Q: What does PW6B95-D3(BJ)//ωB97X-D3(BJ) give for the gas-phase protolysis Cu(dmap)2 + CH3OH → Cu(CH3O)(dmap) + Hdmap (Hdmap: 1-dimethylamino-2-propanol, dmap: 1-dimethylamino-2-propoxide) (remark: the same calculation in ωB97M-V missed its lab check on activation energies; the saddle lies below the separated products)?
A: The enthalpy barrier at 298 K with respect to the free reactants on the doublet potential energy surface is -4.6 kJ/mol.

Q: What does harmonic transition-state theory on r2SCAN+rVV10//rev-vdW-DF2 give for loss of the ethylcyclopentadienyl ligand from adsorbed Al(N(CH3)2)2(EtCp), giving Al(N(CH3)2)2* and EtCp*, on Al-terminated NiAl(100) (remark: the same calculation in rev-vdW-DF2 missed its lab check on barriers; the barrier may be far too high, as the path may not begin at the reactant's lowest pose; an earlier saddle may be higher; no saddle was found on the path)?
A: The lg(k_rev/s⁻¹) at 300 °C, site-normalised, unit coverages is 5.6 and the log10 of the probability of reaction per surface impingement from the gas at 300 °C is 0.0.

Q: What does optB88-vdW//rev-vdW-DF2 give for I abstraction from adsorbed Al(N(CH3)2)2I, yielding Al(N(CH3)2)2* + I*, on the Al-terminated (110) surface of D023 ZrAl3 (remark: this method puts whole depositions too far uphill)?
A: The reaction energy for separately adsorbed reactants and products is -0.03 eV.

Q: What does rev-vdW-DF2 give for the reaction Cu(CH3C(O)CHC(CH2)O)(P(CH3)3)* → Cu(P(CH3)3)* + CH3C(O)CHC(CH2)O* on Al/Cu-terminated θ-CuAl2(101) (remark: the saddle has no imaginary mode on a rigid slab; DFT didn't follow the whole path; an earlier saddle may be higher)?
A: The length of the breaking Cu-O bond in the transition state is 2.41 angstrom, the transition-state net Bader charge of the adsorbate is -1.72 e and the ZPE difference between transition state and initial state is -0.02 eV.

Task: estimate the r2SCAN on HSE06 geometries result for the Sc–vacancy complex (ScGa–VGa) in wurtzite GaN (charge 0, spin 3/2, about Cs symmetry, nucleus: Sc with 4 N at 1.99 to 2.11 Å, part of the defect, 4.63 Å from the atom with the most spin) (remark: transition-metal guests' couplings missed their lab check).
Answer: ⁴⁵Sc isotropic hfc constant -0.14 MHz and axial ⁴⁵Sc HFC parameter b (A∥ = A_iso + 2b) 1.13 MHz

Q: What does RPBE//rev-vdW-DF2 give for Al(C2H5)3 adsorbed on Al-terminated Al3Ti(110) precovered with 7.1 CH3 per nm² (1.4 nm² cell) (remark: the layer has a lower arrangement that the search missed; the search may have missed a lower arrangement of the layer; the layer is metastable; a rough estimate, and no saddle; the path's top lies elsewhere)?
A: The adlayer penetration energy, referenced to the gas-phase molecule is 3.34 eV.

Task: estimate the r2SCAN result for the (111) coherent twin boundary in cubic AlSb (space group F-43m, cubic) (rotational twin) (remark: not checked against measurements).
Answer: fault energy per unit area 13.2 mJ/m² and unrelaxed fault energy 13.7 mJ/m²

Q: What does PBEsol give for randomly placed S atoms on Si sites in NiSi (space group Pnma) (12.0 per 100 lattice sites, or 24% of the Si sites)?
A: The Fermi-level DOS per atom is 0.42 states/(eV atom).